DFT results

NbVW2 [Fm-3m]
functional: GGA-PBEsol
Debye temperature from elastic wave velocities: 319.1 K

Al₂SrO₄ [P2₁/m, no. 11]
functional: r²SCAN
Debye temperature from elastic wave velocities: 661.9 K

AuPtSr₂ [P4/mmm, no. 123]
functional: HSE
Debye temperature from elastic wave velocities: 173.6 K

Zr2NiGe [P21/m]
functional: GGA-PBEsol
Debye temperature from elastic wave velocities: 368.5 K